* Sc2Hf3Si3(10-12) surface in P63/mcm: r²SCAN work function 3.8 eV
* CaF2-type nickel disilicide: r²SCAN formation energy -0.3 eV/atom [measured: formation enthalpy = -94.2 kJ/mol (298 K)]
* Sc17TaMo2TcO36 in P1: HSE06 theoretical band gap 2.3 eV
* bixbyite neodymium(III) oxide, neutral O-site vacancy (V_O), O-rich conditions: r²SCAN formation energy 6.7 eV
* Sr15In2Sn15O32 in Amm2: HSE06+D3 theoretical band gap 0.5 eV
* Sn2Se3 (tin sesquiselenide) in C2/m, (100)-oriented surface: r²SCAN+rVV10 surface energy 0.2 J/m2
* Tm2SnS4 in Fd-3m: r²SCAN+rVV10 formation energy -1.8 eV/atom
* HfNiGe in F-43m: HSE06 theoretical least direct gap 1.70 eV, theoretical band gap with spin-orbit coupling 0.66 eV